At the optB86b-vdW on r²SCAN geometries level, Ni impurity in tungsten disilicide [#139] (chemical-potential range limited by precipitation of the pure elements or by vacancies forming spontaneously, without other compounds as competing phases) (remark: the same calculation in r2SCAN missed its lab check; may not be converged with the cell's size; this route is in doubt) shows an activation energy for W-vacancy-mediated diffusion at equilibrium under W-rich conditions, referenced to the most stable site of 10.12 eV, an equilibrium activation energy Q for diffusion via Si vacancies in the W-rich limit, measured from its lowest-energy site of 2.38 eV, an equilibrium activation energy Q for diffusion via W vacancies in the Si-rich limit, measured from its lowest-energy site of 8.08 eV and an activation energy for Si-vacancy-mediated diffusion at equilibrium under Si-rich conditions, referenced to the most stable site of 3.10 eV.